DFT results

compound & symmetry & method & result & lab value \\
\hline
IrO$_3$Sc & #148 & HSE06 & calculated min. direct gap 3.52 eV; calculated band gap including spin-orbit coupling 3.26 eV & - \\
Ca$_9$Sb$_2$Te$_6$ & #162 & HSE06 & calculated min. direct gap 1.59 eV & - \\
AlCuS$_2$ & #33 & HSE06 & calculated min. direct gap 3.34 eV & AlCuS2 (chalcopyrite, I-42d): band gap = 3.5 eV (298 K) \\
double perovskite Sr$_2$ZnUO$_6$ & - & HSE06 & calculated min. direct gap 3.66 eV; calculated band gap including spin-orbit coupling 3.36 eV & - \\
Li$_3$NbO$_4$ & #31 & r2SCAN & calculated min. direct gap 5.95 eV & - \\
Ga$_4$Mg$_9$Ni$_6$O$_{21}$ & #1 & HSE06 & calculated min. direct gap 4.82 eV; crystal density 5.16 g/cm3; formation energy ΔE$_{cp}$ relative to the most competing phases 46 meV/atom & - \\
K$_3$OSb & #8 & HSE06 & calculated min. direct gap 1.67 eV & - \\
BeTe$_2$Zn & #33 & HSE06 & calculated min. direct gap 2.78 eV & - \\